Simulation summary

| Crystal | Functional | Remark | Energy relative to the C2221 structure [meV/atom] |
|---|---|---|---|
| fluorite-type SiO2 | DFT (PBEsol) | doubtful: it includes the strain energy of another functional's geometry | 1116 |